Calculated properties

Calculations on a surface Cu atom (bonded to 9 Cu, and to As of the adsorbate; 0.1 Å above the adsorbate-free surface's top heavy atom) beside intact adsorbed AsH2(tBu) on clean Cu(111) (θ = 1.14 nm⁻²) with r²SCAN+rVV10 yield a length of the shortest copper–copper bond of 2.54 Å, a maximum bond distance r_max(Cu–Cu) of 2.56 Å and a distance from surface Cu to the bonded As atom of the adsorbate of 2.35 Å.